First-principles data

Sr<sub>3</sub>Fe<sub>2</sub>O<sub>5</sub> in #71 / HSE / theoretical energy band gap 2.15 eV
MgInGaSe<sub>4</sub> in #82 / r²SCAN+rVV10 / formation enthalpy -0.92 eV/atom
chalcopyrite LiInTe<sub>2</sub> in #122 / the relaxation of a second structure type (r²SCAN+rVV10) / DFT energy gap shift ΔE<sub>g</sub> (initial phase → α-NaFeO<sub>2</sub>-type polymorph) -1.93 eV / volume difference of the α-NaFeO<sub>2</sub>-type polymorph relative to the original structure -17.7 %
HgGa<sub>2</sub>Se<sub>3</sub> in #51 / r²SCAN / mass per unit volume 5.91 g/cc / energy relative to competing phases 152 meV atom⁻¹ / E<sub>coh</sub> per atom 2.72 eV/atom